Computed values

r2SCAN+rVV10 run on amorphous sp² network of BN, reaction B-N + H2S → B-SH + H-N of one molecule with one B-N bond, initial state with the molecule next to one typical site: 1.51 Å bond, target B with 3 N neighbors, leaving N with 3 B neighbors, angles to the bond 102° and 125° (remark: the glass is a bond-switching model) finished: distance from the attacked B to the leaving N = 1.51 Å, distance from the attacked B to the molecule's S = 3.63 Å, distance from the molecule's S to the transferred H = 1.35 Å, distance from the leaving N to the transferred H = 4.83 Å